Calculated properties

Formula, Symmetry, Case, Theory, Remark, Result
rhombohedral ordered Mg0.5Zn0.5O, #166, -2% uniaxial strain along [1-100], PBE, -, strain energy per atom 3.281 meV per atom; uniaxial normal stress (compression negative) -5.027 GPa
monoclinic ordered MoTe1.75S0.25, #8, -1.5% biaxial strain in the (001) plane, rev-vdW-DF2, -, "strain energy per atom 3.703 meV per atom; average in-plane normal stress (+ tensile, − compressive) -1.577 GPa"
Li2N2S3O3, C2, +1% uniaxial strain along [100], PET-OMat-S (machine-learned potential), -, strain energy per atom 0.147 meV per atom; uniaxial normal stress (compression negative) 0.297 GPa
cubic ordered In0.25Al0.75As, #215, +1.5% uniaxial strain along [001], GFN1-xTB (tight binding), -, strain energy per atom 0.563 meV per atom; uniaxial normal stress (compression negative) 0.546 GPa
Mn2Ni4ZnGe, C2/m, +2.4% uniaxial strain along [001], MACE-MPA-0 (machine-learned potential), -, strain energy per atom 1.680 meV per atom; uniaxial normal stress (compression negative) 1.778 GPa
orthorhombic Ta2O5, #65, +2% uniaxial strain along [010], PBE, -, strain energy per atom 4.226 meV per atom; uniaxial normal stress (compression negative) 4.725 GPa
monoclinic VTiGeSi3, #5, "-3.6% uniaxial strain along [100], other dimensions held", PBE, doubtful, strain energy per atom 19.93 meV per atom
tetragonal AlAgCoTi, #99, -1.2% biaxial strain in the (001) plane, MACE-MPA-0 (machine-learned potential), -, "strain energy per atom 2.000 meV per atom; average in-plane normal stress (+ tensile, − compressive) -1.846 GPa"
monoclinic HgCd5Se3Te3, #8, +1% uniaxial strain along [100], LDA, -, strain energy per atom 0.349 meV per atom; uniaxial normal stress (compression negative) 0.401 GPa
MgCdAl4O8, F-43m, -1.5% biaxial strain in the (001) plane, SevenNet-0 (machine-learned potential), -, "strain energy per atom 2.626 meV per atom; average in-plane normal stress (+ tensile, − compressive) -2.748 GPa"
tetragonal ordered PbHf0.5Ti0.5O3, #99, -1.5% biaxial strain in the (100) plane, MACE-MPA-0 (machine-learned potential), -, "strain energy per atom 4.164 meV per atom; average in-plane normal stress (+ tensile, − compressive) -3.281 GPa"
monoclinic ordered CdS0.25Se0.5Te0.25, #6, +0.75% biaxial strain in the (010) plane, PBEsol, -, "strain energy per atom 0.674 meV per atom; average in-plane normal stress (+ tensile, − compressive) 0.521 GPa"